rhombohedral Sc8CTe3Se3 (No. 166) by r2SCAN -> volume 23.3 Å³/atom
monoclinic barium gallium bismuth arsenide Ba2GaBiAs (No. 11) by HSE06 -> calculated band gap 0.00 eV
Dion–Jacobson layered perovskite rubidium calcium niobate by r2SCAN shifted to the HSE06 gap -> refractive index at long wavelengths 2.02, electronic permittivity 4.08, refractive index at 589 nm 2.07, birefringence at long wavelengths 0.049, birefringence at 589 nm 0.045, Abbe number 26
rhombohedral Ca-Y-Al compound Ca3YAl8 (No. 160) by r2SCAN -> nearest neighbours (Al–Al) 2.79 Å, nearest neighbours (Y–Al) 3.26 Å, nearest neighbours (Ca–Al) 3.27 Å